- orthorhombic Al3InSb2As2 [Pmm2], Va(Al)^× (site 3 of 3), 32-atom host supercell: PBEsol theoretical width of the largest electronic gap close to E_F 0.234 eV, theoretical HOMO-LUMO energy gap ΔE_HL 0.000 eV
- tetragonal Zr3TiN4 [P4/mmm], Pb(Zr) (site 1 of 2), +0.75% (001) epitaxial strain, dopant fraction 1/12: PBEsol density of states N(E) averaged over approximately E_F ± 0.4 eV 0.388 states/eV per atom
- rhombohedral CuCrAsBr [R3m], (11-20) surface plane, 7.4 Å thick film: PBE largest atomic spin magnetic moment 3.031 μB
- CoNi2Si6 [P-3m1], (10-10) surface, 13.2 Å film: PBE E_vac − E_F 4.76 eV
- Pb2ZrTiO6 [Amm2], (010) surface, 4.0 Å film: SevenNet-l3i5 (machine-learned potential) surface formation energy 0.86 J/m^2
- monoclinic In5P3AsSb [Cm], As(P)^× (site 2 of 3), 30-atom supercell, referenced to the pure elements: optB88-vdW (remark: doubtful: it includes the strain energy of another functional's geometry) formation energy E_f -0.06 eV
- As2Se3 [C2/m], sheet, 1 layer: PBE+D3(BJ) conduction-band effective mass 0.12 m₀
- orthorhombic WMo2 [Fmmm], (0 1 0) surface plane, 9.0 Å thick film: EAM (force field) surface formation energy 2.31 J/m^2
- cubic HgTe [F-43m], (1 1 0) surface plane, 11.8 Å thick film: PBE surface formation energy 0.12 J/m^2
- triclinic InGaAl6As8 [P1]: PBE+D3(BJ) (remark: doubtful: it includes the strain energy of another functional's geometry) alloy formation enthalpy from the Cc parent compounds GaAl3As4 and InAl3As4 1.648 meV/atom
- tetragonal rutile VO2, (1 0 0) surface plane, 9.2 Å thick film: vdW-DF-cx E_vac − E_F 5.75 eV [experimental value: VO2 (P21/c): work function 4.81 eV]
- fluorite-type CoSi2 [Fm-3m], (1 1 1) surface plane, 6.1 Å thick film: PBEsol E_vac − E_F 5.21 eV [experimental value: CoSi2 (Fm-3m): work function 4.55 eV (polycrystal)]